{"compound": "SiH3SiHSiH3 adsorbed on Si-terminated MnP-type RhSi(011) (axes b < a < c) precovered with 8.8 Cl per nm²", "system": "1.58 nm² cell", "method": "rev-vdW-DF2", "remark": "an adsorbed state may be short-lived", "shortest bond from adsorbate Si to surface Rh [Å]": 2.40, "shortest bond from adsorbate Si to surface Si [Å]": 2.79, "shortest bond from adsorbate H to surface Rh [Å]": 1.63, "longest Si-H bond length within the adsorbate [Å]": 1.78, "Si-Si bond length within the adsorbate [Å]": 2.38}